Computed values

Crystal & Space group & Theory & Result \\
\hline
Pt2HfAl & P63/mmc & r2SCAN meta-GGA & interband ε2 (0.5 eV) 22; interband ε2 (0.75 eV) 16; interband ε2 (1 eV) 9.0; interband ε2 (1.25 eV) 8.4; interband ε2 (1.5 eV) 17; interband ε2 (2 eV) 12 \\
Zr2Rh4In3 & C2/m & r2SCAN meta-GGA & interband ε2 (0.5 eV) 31; interband ε2 (0.75 eV) 27; interband ε2 (1 eV) 24; interband ε2 (1.25 eV) 22; interband ε2 (1.5 eV) 23; interband ε2 (2 eV) 21 \\
Pd8Bi2P & Immm, No. 71 & r2SCAN meta-GGA & interband ε2 (0.5 eV) 49; interband ε2 (0.75 eV) 41; interband ε2 (1 eV) 33; interband ε2 (1.25 eV) 29; interband ε2 (1.5 eV) 27; interband ε2 (2 eV) 18 \\
Sc3Rh2Si3 & Cmcm, No. 63 & r2SCAN meta-GGA & interband ε2 (3 eV) 12; interband ε2 (5 eV) 8.6 \\
Ni3Au2Sn2 & R-3m & r2SCAN meta-GGA & interband ε2 (3 eV) 13; interband ε2 (5 eV) 9.5 \\
La2Cd3Sn3 & Pmmm, No. 47 & r2SCAN meta-GGA & interband ε2 (0.5 eV) 106; interband ε2 (0.75 eV) 52; interband ε2 (1 eV) 34; interband ε2 (1.25 eV) 38; interband ε2 (1.5 eV) 31; interband ε2 (2 eV) 17 \\
MnFe3B4 & Pmm2, No. 25 & r2SCAN meta-GGA & interband ε2 (3 eV) 13; interband ε2 (5 eV) 8.9 \\
Cu2RhSe4 & P2/m, No. 10 & r2SCAN meta-GGA & interband ε2 (3 eV) 12; interband ε2 (5 eV) 7.2 \\
CaMg2Ga2 & C2/m, No. 12 & r2SCAN meta-GGA & interband ε2 (0.5 eV) 24; interband ε2 (0.75 eV) 20; interband ε2 (1 eV) 24; interband ε2 (1.25 eV) 22; interband ε2 (1.5 eV) 18; interband ε2 (2 eV) 28 \\
Nd3Cu4Sn4 & Immm, No. 71 & r2SCAN meta-GGA & interband ε2 (3 eV) 17; interband ε2 (5 eV) 8.9 \\
Nb2Pd9Ga & P4/mmm & r2SCAN meta-GGA & interband ε2 (3 eV) 25; interband ε2 (5 eV) 6.9 \\
V3S & I-42m, No. 121 & r2SCAN meta-GGA & interband ε2 (3 eV) 20; interband ε2 (5 eV) 8.9 \\